Relaxed structures from a DFT study of the ligand transfer F* + Zn(C2H5)2 → C2H5* + ZnF(C2H5), which hands C2H5 to the added Zr atom (originally bonded to 6 F) on β-ZrF4(100) with one added ZrF4 unit

They can include metastable forms and reference structures, such as a clean host or a free molecule. Learned potentials proposed many of the starting structures, and made any amorphous part.

A slab (C4F132H10ZnZr33), relaxed in r2SCAN+rVV10 with the first 54 atoms held:
180
Lattice="12.5928 0 0 3.1541 12.1914 0 0 0 30" pbc="T T F"
F 8.293 0.229 6.013
F 3.203 1.425 6
F 3.574 6.325 6.014
F 11.076 7.521 6
F 10.513 4.226 6.604
F 6.764 6.041 6.618
F 5.794 10.322 6.604
F 14.638 12.137 6.617
F 1.495 4.386 6.896
F 9.369 10.482 6.896
F 5.878 0.895 7.079
F 13.751 6.991 7.079
F 4.005 3.724 7.285
F 11.879 9.819 7.285
Zr 4.113 1.719 7.613
Zr 2.83 5.574 7.57
Zr 11.987 7.815 7.613
Zr 10.704 11.67 7.57
F 10.845 2.102 8.087
F 6.126 8.197 8.088
F 8.74 5.354 8.188
F 4.021 11.45 8.188
F 11.486 5.972 8.32
F 6.767 12.068 8.32
F 4.787 5.819 8.4
F 12.66 11.915 8.4
Zr 11.532 0.152 8.48
Zr 10.416 4.125 8.471
Zr 6.812 6.248 8.48
Zr 5.697 10.221 8.471
F 7.436 0.999 9.049
F 2.662 2.151 9
F 2.717 7.094 9.049
F 10.536 8.247 9.001
F 0.376 1.393 9.327
F 5.309 2.244 9.284
F 8.855 3.015 9.265
F 12.305 3.808 9.312
F 6.688 4.335 9.289
F 8.249 7.488 9.327
F 13.182 8.34 9.285
F 4.135 9.111 9.265
F 7.586 9.904 9.312
F 14.561 10.431 9.289
F 2.225 4.56 9.396
F 10.1 10.656 9.396
F 10.72 0.757 10.428
Zr 7.088 2.545 10.386
Zr 1.327 2.974 10.4
F 10.132 5.055 10.414
F 6.001 6.853 10.428
Zr 2.369 8.641 10.386
Zr 9.201 9.069 10.4
F 5.413 11.15 10.414
F 14.085 7.043 11.433
F 9.708 7.293 11.441
F 6.187 0.987 11.465
F 1.841 1.194 11.458
F 8.639 1.625 11.483
F 3.103 3.36 11.481
F 5.612 3.493 11.546
F 8.034 4.029 11.47
F 3.926 7.745 11.511
F 10.989 9.421 11.454
F 3.318 10.145 11.475
F 8.661 10.751 11.518
F 12.289 2.455 11.566
F 13.413 4.628 11.578
F 7.553 8.557 11.554
F 13.512 9.584 11.556
Zr 9.383 5.389 12.331
F 7.491 6.172 12.314
F 12.226 0.099 12.363
Zr 10.608 1.469 12.362
F 10.298 3.484 12.364
Zr 5.892 7.558 12.368
F 5.582 9.593 12.411
Zr 4.67 11.484 12.351
F 5.084 5.7 12.808
F 11.391 5.677 12.771
F 6.675 11.804 12.783
F 12.999 11.784 12.75
F 10.585 11.309 12.989
F 12.461 7.889 13.115
Zr 12.167 9.928 13.135
F 4.621 1.793 13.229
Zr 4.299 3.805 13.166
F 2.684 5.183 13.209
Zr 13.39 6.003 13.184
Zr 8.697 12.082 13.17
F 2.578 2.809 13.939
F 9.382 6.764 13.925
F 2.21 7.424 13.883
F 1.489 0.606 13.995
F 9.296 1.801 13.968
F 6.278 3.64 14.019
F 8.67 4.352 14.023
F 4.636 7.94 14.046
F 7.122 7.9 14.028
F 10.546 9.006 14.01
F 8.387 10.148 13.975
F 6.918 1.213 14.051
F 11.809 1.863 14.088
F 13.049 4.086 14.106
F 14.001 9.744 14.141
F 3.89 10.399 14.071
F 11.925 10.93 15.04
Zr 0.977 2.304 15.132
Zr 7.845 2.762 15.139
F 4.178 4.419 15.123
F 12.745 6.37 15.116
Zr 8.868 8.395 15.107
Zr 3.08 8.793 15.132
F 4.904 0.157 15.151
F 9.635 3.161 16.121
F 3.549 6.912 16.091
F 10.562 7.582 16.055
F 2.683 1.422 16.17
F 6.063 2.294 16.233
F 14.066 8.209 16.242
F 7.286 9.198 16.184
F 9.693 10.017 16.213
F 0.253 0.679 16.277
F 8.253 0.99 16.265
F 1.929 3.781 16.251
F 8.164 6.867 16.323
F 15.078 10.434 16.405
F 12.169 3.063 16.509
F 7.459 4.316 16.457
F 4.65 9.176 16.511
Zr 3.354 5.096 17.045
F 12.113 9.374 16.972
Zr 11.178 11.214 16.963
Zr 4.539 1.179 17.05
F 5.407 5.487 17.146
Zr 12.384 7.255 17.139
F 6.797 11.477 17.24
F 14.055 5.908 17.294
F 6.275 0.033 17.443
F 11.498 5.43 17.367
F 4.062 3.167 17.477
F 13.113 11.777 17.544
Zr 6.154 9.676 17.926
Zr 15.165 11.795 17.903
Zr 10.709 3.477 17.983
Zr 7.306 5.799 17.97
F 6.176 7.622 18.064
F 9.175 4.88 18.214
F 4.465 11.119 18.163
F 11.777 1.494 18.485
F 8.156 9.541 18.55
F 9.341 2.294 18.609
F 10.821 7.75 18.561
F 13.309 7.769 18.761
F 10.772 10.488 18.768
F 4.363 1.078 18.921
F 3.444 5.353 18.906
F 8.367 7.111 19.127
F 6.679 4.804 19.434
F 14.727 10.907 19.522
F 11.582 3.954 19.593
H 3.402 8.048 19.756
F 5.879 9.665 19.787
Zr 9.586 8.745 19.948
H 11.807 9.555 20.4
C 3.194 8.225 20.822
H 11.598 7.797 20.923
Zn 13.882 8.498 20.905
F 9.167 10.335 20.881
H 3.681 9.171 21.073
C 11.943 8.805 21.191
H 3.334 6.124 21.412
F 9.207 7.665 21.447
H 4.859 6.993 21.508
C 3.779 7.088 21.661
C 11.578 9.26 22.603
H 3.621 7.259 22.728
H 10.513 9.426 22.765
H 12.09 10.193 22.841
H 11.902 8.516 23.332

A slab (C4F132H10ZnZr33), relaxed in r2SCAN+rVV10 with the first 54 atoms held:
180
Lattice="12.5928 0 0 3.1541 12.1914 0 0 0 30" pbc="T T F"
F 8.293 0.229 6.013
F 3.203 1.425 6
F 3.574 6.325 6.014
F 11.076 7.521 6
F 10.513 4.226 6.604
F 6.764 6.041 6.618
F 5.794 10.322 6.604
F 14.638 12.137 6.617
F 1.495 4.386 6.896
F 9.369 10.482 6.896
F 5.878 0.895 7.079
F 13.751 6.991 7.079
F 4.005 3.724 7.285
F 11.879 9.819 7.285
Zr 4.113 1.719 7.613
Zr 2.83 5.574 7.57
Zr 11.987 7.815 7.613
Zr 10.704 11.67 7.57
F 10.845 2.102 8.087
F 6.126 8.197 8.088
F 8.74 5.354 8.188
F 4.021 11.45 8.188
F 11.486 5.972 8.32
F 6.767 12.068 8.32
F 4.787 5.819 8.4
F 12.66 11.915 8.4
Zr 11.532 0.152 8.48
Zr 10.416 4.125 8.471
Zr 6.812 6.248 8.48
Zr 5.697 10.221 8.471
F 7.436 0.999 9.049
F 2.662 2.151 9
F 2.717 7.094 9.049
F 10.536 8.247 9.001
F 0.376 1.393 9.327
F 5.309 2.244 9.284
F 8.855 3.015 9.265
F 12.305 3.808 9.312
F 6.688 4.335 9.289
F 8.249 7.488 9.327
F 13.182 8.34 9.285
F 4.135 9.111 9.265
F 7.586 9.904 9.312
F 14.561 10.431 9.289
F 2.225 4.56 9.396
F 10.1 10.656 9.396
F 10.72 0.757 10.428
Zr 7.088 2.545 10.386
Zr 1.327 2.974 10.4
F 10.132 5.055 10.414
F 6.001 6.853 10.428
Zr 2.369 8.641 10.386
Zr 9.201 9.069 10.4
F 5.413 11.15 10.414
F 14.068 7.053 11.435
F 11.01 9.433 11.426
F 6.194 0.982 11.46
F 1.84 1.195 11.456
F 8.641 1.625 11.483
F 3.099 3.36 11.486
F 5.616 3.498 11.545
F 8.037 4.027 11.469
F 9.71 7.3 11.453
F 3.924 7.74 11.511
F 3.319 10.14 11.477
F 8.673 10.74 11.532
F 12.289 2.455 11.566
F 13.411 4.633 11.565
F 7.552 8.557 11.555
F 13.512 9.581 11.561
Zr 9.383 5.386 12.333
F 7.492 6.171 12.307
F 12.227 0.098 12.357
Zr 10.608 1.468 12.364
F 10.303 3.485 12.367
Zr 5.892 7.558 12.368
F 5.583 9.593 12.414
Zr 4.671 11.486 12.35
F 5.085 5.702 12.81
F 11.392 5.684 12.769
F 6.676 11.81 12.767
F 13.001 11.783 12.77
F 10.593 11.328 12.996
Zr 12.157 9.925 13.125
F 4.626 1.795 13.199
Zr 4.302 3.806 13.168
F 2.683 5.178 13.206
Zr 13.393 5.995 13.181
F 12.456 7.893 13.169
Zr 8.695 12.088 13.171
F 9.371 6.734 13.946
F 2.219 7.429 13.863
F 10.464 9.017 13.894
F 1.494 0.612 13.991
F 9.288 1.802 13.966
F 2.609 2.801 13.969
F 6.272 3.634 14.03
F 8.665 4.337 14.017
F 4.638 7.946 14.048
F 7.131 7.886 14.032
F 8.355 10.184 14.006
F 6.908 1.217 14.066
F 11.799 1.851 14.088
F 13.051 4.046 14.063
F 14.007 9.756 14.124
F 3.89 10.407 14.072
F 4.878 0.204 15.146
Zr 0.974 2.305 15.133
Zr 7.847 2.76 15.148
F 4.184 4.445 15.12
F 12.81 6.297 15.115
Zr 8.879 8.4 15.095
Zr 3.064 8.8 15.116
F 11.904 10.847 15.071
F 10.684 7.646 15.931
F 9.633 3.144 16.13
F 3.533 6.934 16.098
F 0.211 0.674 16.247
F 8.272 0.952 16.248
F 2.651 1.418 16.212
F 1.926 3.8 16.232
F 14.026 8.215 16.215
F 7.282 9.192 16.163
F 9.702 9.997 16.216
F 6.09 2.311 16.27
F 7.488 4.359 16.437
F 8.289 6.917 16.413
F 15.039 10.432 16.403
F 12.173 3.059 16.512
F 4.629 9.193 16.49
Zr 3.358 5.106 17.039
Zr 11.173 11.198 16.991
Zr 4.536 1.191 17.051
F 5.42 5.481 17.131
Zr 12.391 7.24 17.143
F 12.141 9.406 17.114
F 6.837 11.476 17.242
F 11.484 5.418 17.309
F 14.067 5.91 17.318
F 6.28 0.045 17.423
F 4.053 3.172 17.466
F 13.082 11.776 17.637
Zr 6.13 9.684 17.896
Zr 15.164 11.799 17.89
Zr 10.709 3.494 17.987
Zr 7.305 5.811 17.978
F 6.177 7.621 18.002
F 4.49 11.192 18.082
F 9.183 4.916 18.232
F 10.744 7.709 18.435
F 11.755 1.491 18.481
F 9.329 2.331 18.631
F 8.085 9.527 18.578
F 13.232 7.694 18.813
F 10.569 10.444 18.772
F 4.385 1.087 18.925
F 3.482 5.355 18.898
F 8.279 7.12 19.252
F 6.677 4.782 19.415
F 14.847 10.845 19.501
F 11.632 3.96 19.566
F 5.704 9.609 19.727
Zr 9.606 8.711 19.896
H 3.348 7.86 19.988
H 11.849 9.123 20.067
H 12.545 11.515 20.495
C 3.094 7.995 21.049
Zn 13.909 8.732 21.05
C 12.082 9.468 21.09
F 8.916 9.983 21.111
F 9.927 7.379 21.197
C 11.994 10.983 21.272
H 10.972 11.367 21.281
H 2.545 5.912 21.436
H 3.801 8.736 21.432
H 4.253 6.244 21.656
C 3.252 6.664 21.79
H 11.524 8.912 21.844
H 12.447 11.266 22.224
H 3.09 6.784 22.864

A slab (C4F132H10ZnZr33), relaxed in r2SCAN+rVV10 with the first 54 atoms held:
180
Lattice="12.5928 0 0 3.1541 12.1914 0 0 0 30" pbc="T T F"
F 8.293 0.229 6.013
F 3.203 1.425 6
F 3.574 6.325 6.014
F 11.076 7.521 6
F 10.513 4.226 6.604
F 6.764 6.041 6.618
F 5.794 10.322 6.604
F 14.638 12.137 6.617
F 1.495 4.386 6.896
F 9.369 10.482 6.896
F 5.878 0.895 7.079
F 13.751 6.991 7.079
F 4.005 3.724 7.285
F 11.879 9.819 7.285
Zr 4.113 1.719 7.613
Zr 2.83 5.574 7.57
Zr 11.987 7.815 7.613
Zr 10.704 11.67 7.57
F 10.845 2.102 8.087
F 6.126 8.197 8.088
F 8.74 5.354 8.188
F 4.021 11.45 8.188
F 11.486 5.972 8.32
F 6.767 12.068 8.32
F 4.787 5.819 8.4
F 12.66 11.915 8.4
Zr 11.532 0.152 8.48
Zr 10.416 4.125 8.471
Zr 6.812 6.248 8.48
Zr 5.697 10.221 8.471
F 7.436 0.999 9.049
F 2.662 2.151 9
F 2.717 7.094 9.049
F 10.536 8.247 9.001
F 0.376 1.393 9.327
F 5.309 2.244 9.284
F 8.855 3.015 9.265
F 12.305 3.808 9.312
F 6.688 4.335 9.289
F 8.249 7.488 9.327
F 13.182 8.34 9.285
F 4.135 9.111 9.265
F 7.586 9.904 9.312
F 14.561 10.431 9.289
F 2.225 4.56 9.396
F 10.1 10.656 9.396
F 10.72 0.757 10.428
Zr 7.088 2.545 10.386
Zr 1.327 2.974 10.4
F 10.132 5.055 10.414
F 6.001 6.853 10.428
Zr 2.369 8.641 10.386
Zr 9.201 9.069 10.4
F 5.413 11.15 10.414
F 14.054 7.056 11.43
F 11.027 9.433 11.402
F 6.189 0.98 11.452
F 1.843 1.195 11.455
F 8.64 1.624 11.485
F 3.096 3.364 11.496
F 8.039 4.026 11.466
F 9.711 7.302 11.456
F 3.922 7.737 11.509
F 3.322 10.138 11.476
F 8.674 10.731 11.541
F 12.289 2.456 11.566
F 5.62 3.498 11.554
F 13.41 4.637 11.558
F 7.548 8.556 11.551
F 13.517 9.577 11.571
F 12.231 0.098 12.349
Zr 9.381 5.384 12.331
F 7.489 6.168 12.298
Zr 10.61 1.467 12.366
F 10.303 3.484 12.369
Zr 5.89 7.558 12.368
F 5.584 9.596 12.418
Zr 4.673 11.488 12.351
F 5.087 5.703 12.816
F 11.389 5.684 12.779
F 6.679 11.814 12.767
F 13.006 11.781 12.774
F 10.599 11.346 12.966
Zr 12.147 9.925 13.114
F 4.628 1.796 13.192
Zr 4.302 3.809 13.179
F 2.683 5.182 13.215
Zr 13.394 5.992 13.176
F 12.442 7.892 13.2
Zr 8.698 12.095 13.17
F 2.22 7.455 13.828
F 10.412 9.037 13.824
F 9.352 6.719 13.948
F 1.499 0.614 13.993
F 9.289 1.801 13.969
F 2.623 2.802 13.987
F 13.052 4.018 14.037
F 8.654 4.33 14.009
F 7.142 7.885 14.023
F 4.64 7.95 14.049
F 8.348 10.216 14.034
F 6.914 1.223 14.065
F 11.798 1.836 14.09
F 6.264 3.63 14.051
F 13.981 9.77 14.141
F 3.878 10.406 14.072
Zr 0.975 2.307 15.137
F 4.186 4.45 15.133
F 12.883 6.245 15.119
Zr 8.888 8.401 15.084
Zr 3.048 8.798 15.109
F 11.853 10.856 15.064
F 4.898 0.235 15.156
Zr 7.852 2.76 15.151
F 10.763 7.652 15.791
F 9.629 3.153 16.122
F 3.514 6.92 16.075
F 7.259 9.179 16.13
F 0.215 0.678 16.249
F 8.282 0.934 16.244
F 2.658 1.435 16.223
F 1.914 3.825 16.24
F 14.015 8.211 16.208
F 9.7 9.966 16.249
F 6.128 2.304 16.313
F 7.493 4.39 16.429
F 15.037 10.426 16.413
F 12.169 3.054 16.505
F 8.363 6.952 16.466
F 4.616 9.158 16.495
Zr 11.181 11.192 16.992
Zr 4.544 1.197 17.058
Zr 3.355 5.115 17.055
F 5.433 5.509 17.143
Zr 12.371 7.232 17.131
F 12.125 9.417 17.082
F 6.844 11.486 17.209
F 11.496 5.388 17.302
F 14.083 5.942 17.391
F 6.296 0.013 17.465
F 4.066 3.175 17.461
F 13.072 11.759 17.664
Zr 6.116 9.7 17.861
Zr 15.163 11.798 17.899
Zr 10.708 3.478 17.989
Zr 7.324 5.812 17.98
F 6.267 7.627 18.027
F 4.509 11.216 18.028
F 9.191 4.927 18.237
F 10.585 7.671 18.225
F 11.732 1.499 18.473
F 8.069 9.576 18.513
F 9.293 2.334 18.591
F 13.063 7.77 18.81
F 10.598 10.361 18.84
F 4.384 1.075 18.93
F 3.526 5.342 18.909
F 6.71 4.791 19.424
F 8.347 7.093 19.396
F 14.925 10.875 19.52
F 11.559 3.944 19.602
F 5.638 9.577 19.675
Zr 9.612 8.712 19.771
H 12.413 11.194 20.443
H 12.993 5.954 20.526
H 2.641 7.159 20.557
F 10.936 8.006 20.921
H 1.697 4.902 21.083
F 8.627 9.527 21.161
C 13.726 5.811 21.32
C 2.05 7.026 21.471
H 11.15 10.604 21.531
C 12.101 11.146 21.49
Zn 13.79 8.715 21.847
H 11.88 12.171 21.807
H 13.161 5.609 22.234
H 2.783 6.844 22.266
C 13.161 10.474 22.361
H 14.057 11.107 22.393
H 12.804 10.422 23.396

A slab (C2F131H5Zr33), relaxed in r2SCAN+rVV10 with the first 54 atoms held:
171
Lattice="12.5928 0 0 3.1541 12.1914 0 0 0 30" pbc="T T F"
F 8.293 0.229 6.013
F 3.203 1.425 6
F 3.574 6.325 6.014
F 11.076 7.521 6
F 10.513 4.226 6.604
F 6.764 6.041 6.618
F 5.794 10.322 6.604
F 14.638 12.137 6.618
F 1.495 4.386 6.896
F 9.369 10.482 6.896
F 5.878 0.895 7.079
F 13.751 6.991 7.079
F 4.005 3.724 7.285
F 11.879 9.819 7.285
Zr 4.113 1.719 7.613
Zr 2.83 5.574 7.57
Zr 11.987 7.815 7.613
Zr 10.704 11.67 7.57
F 10.845 2.102 8.087
F 6.126 8.197 8.088
F 8.74 5.354 8.188
F 4.021 11.45 8.188
F 11.486 5.972 8.32
F 6.767 12.068 8.32
F 4.787 5.819 8.4
F 12.66 11.915 8.4
Zr 11.532 0.152 8.48
Zr 10.416 4.125 8.471
Zr 6.812 6.248 8.48
Zr 5.697 10.221 8.471
F 7.436 0.999 9.049
F 2.662 2.151 9
F 2.717 7.094 9.049
F 10.536 8.247 9.001
F 0.376 1.393 9.327
F 5.309 2.244 9.284
F 8.855 3.015 9.265
F 12.305 3.808 9.312
F 6.688 4.335 9.289
F 8.249 7.488 9.327
F 13.182 8.34 9.285
F 4.135 9.111 9.265
F 7.586 9.904 9.312
F 14.561 10.431 9.289
F 2.225 4.56 9.396
F 10.1 10.656 9.396
F 10.72 0.757 10.428
Zr 7.088 2.545 10.386
Zr 1.327 2.974 10.4
F 10.132 5.055 10.414
F 6.001 6.853 10.428
Zr 2.369 8.641 10.386
Zr 9.201 9.069 10.4
F 5.413 11.15 10.414
F 14.095 7.036 11.426
F 9.705 7.29 11.425
F 6.198 0.977 11.461
F 1.83 1.187 11.455
F 8.639 1.627 11.484
F 3.089 3.346 11.5
F 8.028 4.037 11.47
F 13.397 4.641 11.55
F 3.917 7.743 11.511
F 7.544 8.563 11.543
F 10.981 9.427 11.478
F 3.313 10.151 11.47
F 8.673 10.75 11.525
F 12.285 2.46 11.561
F 5.614 3.488 11.555
F 13.513 9.574 11.567
Zr 9.378 5.387 12.336
F 7.486 6.182 12.331
F 12.219 0.099 12.378
Zr 10.605 1.467 12.368
F 10.288 3.481 12.367
Zr 5.882 7.56 12.362
F 5.564 9.592 12.413
Zr 4.666 11.486 12.357
F 5.089 5.7 12.801
F 11.391 5.667 12.77
F 6.675 11.796 12.775
F 12.993 11.775 12.764
Zr 13.401 5.993 13.141
F 12.466 7.874 13.097
F 10.583 11.294 13.05
F 4.618 1.794 13.206
Zr 4.309 3.812 13.188
F 2.693 5.184 13.163
Zr 12.167 9.918 13.156
Zr 8.696 12.087 13.166
F 9.388 6.791 13.885
F 1.502 0.625 13.989
F 6.915 1.225 14.043
F 9.296 1.791 13.975
F 2.614 2.829 13.999
F 8.664 4.349 14.039
F 2.187 7.378 13.951
F 4.602 7.92 14.047
F 7.085 7.966 14.008
F 8.385 10.146 13.98
F 11.82 1.895 14.07
F 6.271 3.644 14.05
F 13.073 4.099 14.086
F 10.575 8.982 14.061
F 3.875 10.397 14.077
F 14.005 9.71 14.157
F 4.883 0.171 15.127
Zr 0.977 2.318 15.144
F 4.18 4.48 15.133
F 12.706 6.366 15.089
Zr 8.824 8.394 15.102
F 11.963 10.877 15.097
Zr 7.843 2.746 15.165
Zr 3.086 8.791 15.162
F 9.653 3.123 16.115
F 8.038 6.737 16.074
F 10.465 7.531 16.111
F 0.187 0.668 16.21
F 2.622 1.471 16.223
F 6.046 2.259 16.231
F 3.523 6.916 16.175
F 9.698 10.01 16.199
F 8.254 0.949 16.272
F 1.899 3.919 16.259
F 14.045 8.19 16.302
F 7.361 9.14 16.304
F 15.066 10.4 16.443
F 12.202 3.029 16.51
F 7.473 4.244 16.543
F 4.669 9.194 16.472
Zr 12.33 7.156 17.005
F 12.067 9.265 17.032
Zr 11.166 11.174 16.997
Zr 4.515 1.143 17.051
Zr 3.383 5.097 17.112
F 11.448 5.324 17.084
F 6.787 11.466 17.146
F 5.42 5.446 17.233
F 6.273 0.018 17.45
F 4.047 3.153 17.47
F 13.981 6.042 17.546
F 13.085 11.691 17.632
Zr 7.408 5.884 17.928
Zr 15.179 11.812 17.904
Zr 10.714 3.466 17.973
F 6.226 7.623 18.046
Zr 6.118 9.695 18.018
F 4.518 11.297 18.069
F 9.227 4.896 18.237
F 11.748 1.513 18.47
F 9.332 2.317 18.636
F 8.67 7.352 18.591
F 11.234 7.392 18.629
F 10.653 10.369 18.746
F 4.327 1.039 18.918
F 7.858 9.764 18.907
F 3.407 5.301 18.973
H 13.387 8.605 19.135
F 11.72 4.046 19.463
F 6.835 5.179 19.568
F 5.186 9.412 19.633
F 14.895 10.959 19.554
Zr 9.922 8.594 20.07
H 13.233 7.173 20.188
C 13.263 8.266 20.181
H 14.19 8.567 20.676
C 12.025 8.874 20.822
H 12.135 9.962 20.915
F 9.6 7.04 21.099
F 9.251 9.884 21.278
H 11.923 8.494 21.849

A slab (C4F132H10ZnZr33), relaxed in r2SCAN+rVV10 with the first 54 atoms held:
180
Lattice="12.5928 0 0 3.1541 12.1914 0 0 0 30" pbc="T T F"
F 8.293 0.229 6.013
F 3.203 1.425 6
F 3.574 6.325 6.014
F 11.076 7.521 6
F 10.513 4.226 6.604
F 6.764 6.041 6.618
F 5.794 10.322 6.604
F 14.638 12.137 6.617
F 1.495 4.386 6.896
F 9.369 10.482 6.896
F 5.878 0.895 7.079
F 13.751 6.991 7.079
F 4.005 3.724 7.285
F 11.879 9.819 7.285
Zr 4.113 1.719 7.613
Zr 2.83 5.574 7.57
Zr 11.987 7.815 7.613
Zr 10.704 11.67 7.57
F 10.845 2.102 8.087
F 6.126 8.197 8.088
F 8.74 5.354 8.188
F 4.021 11.45 8.188
F 11.486 5.972 8.32
F 6.767 12.068 8.32
F 4.787 5.819 8.4
F 12.66 11.915 8.4
Zr 11.532 0.152 8.48
Zr 10.416 4.125 8.471
Zr 6.812 6.248 8.48
Zr 5.697 10.221 8.471
F 7.436 0.999 9.049
F 2.662 2.151 9
F 2.717 7.094 9.049
F 10.536 8.247 9.001
F 0.376 1.393 9.327
F 5.309 2.244 9.284
F 8.855 3.015 9.265
F 12.305 3.808 9.312
F 6.688 4.335 9.289
F 8.249 7.488 9.327
F 13.182 8.34 9.285
F 4.135 9.111 9.265
F 7.586 9.904 9.312
F 14.561 10.431 9.289
F 2.225 4.56 9.396
F 10.1 10.656 9.396
F 10.72 0.757 10.428
Zr 7.088 2.545 10.386
Zr 1.327 2.974 10.4
F 10.132 5.055 10.414
F 6.001 6.853 10.428
Zr 2.369 8.641 10.386
Zr 9.201 9.069 10.4
F 5.413 11.15 10.414
F 14.086 7.042 11.433
F 9.708 7.293 11.441
F 6.187 0.987 11.465
F 1.84 1.194 11.458
F 8.639 1.625 11.483
F 3.104 3.359 11.48
F 5.613 3.492 11.546
F 8.034 4.029 11.47
F 3.926 7.745 11.511
F 10.989 9.422 11.455
F 3.318 10.144 11.475
F 8.661 10.752 11.518
F 12.288 2.455 11.566
F 13.412 4.627 11.579
F 7.554 8.557 11.554
F 13.512 9.585 11.555
Zr 9.383 5.389 12.331
F 7.491 6.172 12.313
F 12.226 0.099 12.364
Zr 10.608 1.469 12.363
F 10.298 3.484 12.364
Zr 5.892 7.557 12.368
F 5.582 9.593 12.411
Zr 4.67 11.484 12.352
F 12.998 11.784 12.749
F 5.084 5.699 12.808
F 11.391 5.677 12.771
F 6.675 11.804 12.783
F 10.584 11.308 12.991
F 12.462 7.889 13.112
Zr 12.167 9.928 13.136
F 4.621 1.793 13.231
Zr 4.299 3.805 13.166
F 2.685 5.184 13.206
Zr 13.391 6.003 13.184
Zr 8.697 12.081 13.169
F 2.578 2.811 13.938
F 9.382 6.765 13.925
F 2.21 7.422 13.885
F 1.489 0.606 13.995
F 6.919 1.215 14.048
F 9.297 1.801 13.969
F 6.277 3.642 14.019
F 8.67 4.352 14.023
F 4.635 7.94 14.045
F 7.121 7.898 14.029
F 10.548 9.005 14.012
F 8.386 10.145 13.972
F 11.81 1.863 14.088
F 13.051 4.088 14.109
F 14.002 9.744 14.14
F 3.891 10.399 14.071
F 11.928 10.93 15.04
Zr 0.978 2.304 15.132
Zr 7.845 2.762 15.139
F 4.177 4.421 15.123
F 12.74 6.373 15.115
Zr 8.866 8.395 15.107
Zr 3.081 8.793 15.133
F 4.908 0.153 15.151
F 9.634 3.161 16.12
F 3.55 6.913 16.093
F 10.557 7.583 16.059
F 2.688 1.421 16.166
F 6.064 2.293 16.232
F 14.066 8.21 16.241
F 7.284 9.199 16.183
F 9.693 10.02 16.21
F 0.258 0.679 16.28
F 8.253 0.989 16.263
F 1.93 3.777 16.254
F 8.159 6.868 16.324
F 15.078 10.435 16.405
F 12.169 3.062 16.507
F 7.457 4.316 16.458
F 4.651 9.177 16.511
Zr 3.354 5.096 17.045
F 12.112 9.372 16.97
Zr 11.178 11.214 16.962
Zr 4.541 1.178 17.05
F 5.407 5.488 17.15
Zr 12.383 7.254 17.137
F 6.797 11.477 17.241
F 14.054 5.906 17.288
F 6.277 0.034 17.446
F 11.497 5.428 17.364
F 4.064 3.167 17.476
F 13.113 11.776 17.543
Zr 6.156 9.676 17.928
Zr 15.165 11.795 17.904
Zr 10.709 3.477 17.982
Zr 7.306 5.799 17.972
F 6.176 7.624 18.069
F 9.175 4.881 18.214
F 4.463 11.114 18.169
F 11.776 1.495 18.483
F 8.163 9.538 18.544
F 9.341 2.295 18.609
F 10.825 7.745 18.563
F 13.313 7.767 18.757
F 10.77 10.483 18.767
F 4.363 1.079 18.922
F 3.438 5.347 18.907
F 8.368 7.111 19.129
F 6.679 4.807 19.438
F 14.721 10.915 19.525
F 11.585 3.956 19.59
H 3.408 8.068 19.714
F 5.898 9.678 19.792
Zr 9.591 8.745 19.944
H 11.815 9.563 20.399
C 3.213 8.243 20.783
H 11.613 7.805 20.927
Zn 13.899 8.51 20.891
F 9.169 10.331 20.883
H 3.698 9.192 21.028
C 11.962 8.814 21.19
H 3.373 6.144 21.374
H 4.895 7.02 21.446
F 9.226 7.662 21.445
C 3.817 7.111 21.615
C 11.601 9.272 22.602
H 3.674 7.283 22.683
H 10.534 9.422 22.77
H 12.1 10.215 22.831
H 11.941 8.539 23.334
